DFT results

Q: What does r²SCAN+rVV10 give for monoclinic LiCd2AlS4 [#4]?
A: The net magnetic moment is 0.00 μB per atom.

Task: estimate the r2SCAN result for cubic Ge5Si3 [#215].
Answer: net magnetic moment 0.00 μB per atom

Q: What does HSEsol give for tetragonal Zn16Ge15Sb32Te [#81]?
A: The net magnetic moment is 0.00 μB per atom.

Task: estimate the r2SCAN result for trigonal Nb2Ag2Hg7Pb5S4 [#164].
Answer: net magnetic moment 0.00 μB per atom

Task: estimate the r2SCAN result for rhombohedral Sc8In23MoS48 [#146] (remark: the magnetic order is undecided).
Answer: net magnetic moment 0.04 μB per atom

Q: What does r2SCAN give for Pd5Tl3 [P-3m1]?
A: The net magnetic moment is 0.00 μB per atom.

Q: What does r2SCAN give for orthorhombic SrCaCu4 [#71]?
A: The net magnetic moment is 0.00 μB per atom.

Task: estimate the r2SCAN result for BaSr2Nb6F20 [C2/c].
Answer: net magnetic moment 0.00 μB per atom

Task: estimate the r2SCAN result for SrSi [P212121].
Answer: net magnetic moment 0.00 μB per atom

Q: What does r²SCAN+U give for trigonal Co5PtAu6O12 [#162]?
A: The net magnetic moment is 0.46 μB per atom.

Task: estimate the r2SCAN result for tetragonal Ba3Nb4O13 [#123].
Answer: net magnetic moment 0.00 μB per atom

Task: estimate the r2SCAN result for tetragonal BaAc2ThGeS3 [#123].
Answer: net magnetic moment 0.00 μB per atom

Task: estimate the r2SCAN result for orthorhombic Ag12RuO4(PO4)3 [#22].
Answer: net magnetic moment 0.09 μB per atom

Q: What does r²SCAN+rVV10 give for Cd(OH)F [P-3m1]?
A: The net magnetic moment is 0.00 μB per atom.

Task: estimate the r²SCAN+rVV10 result for orthorhombic W3SeS5 [#36].
Answer: net magnetic moment 0.00 μB per atom

Q: What does HSE06+D3 give for orthorhombic CuF2 [#42]?
A: The net magnetic moment is 0.00 μB per atom.

Q: What does HSE06 give for monoclinic Li6TaSb17O48 [#12]?
A: The net magnetic moment is 0.00 μB per atom.

Q: What does r2SCAN give for orthorhombic Ni5Be6 [#71]?
A: The net magnetic moment is 0.00 μB per atom.

Task: estimate the r2SCAN result for tetragonal Sr4NiPd3B4N4 [#111].
Answer: net magnetic moment 0.00 μB per atom

Q: What does r2SCAN give for cubic Li3GdN2 [#206]?
A: The net magnetic moment is 0.00 μB per atom.

Q: What does r2SCAN give for tetragonal MnFeCo2Ni2GaGe [#115]?
A: The net magnetic moment is 1.42 μB per atom.

Task: estimate the r2SCAN result for rhombohedral HgZn6Ge7F42 [#148].
Answer: net magnetic moment 0.00 μB per atom

Task: estimate the r2SCAN result for triclinic Li13Cu4MgAl15Se7S25 [#1].
Answer: net magnetic moment 0.00 μB per atom

Q: What does PBE0 give for triclinic CuInS2 [#1]?
A: The net magnetic moment is 0.00 μB per atom.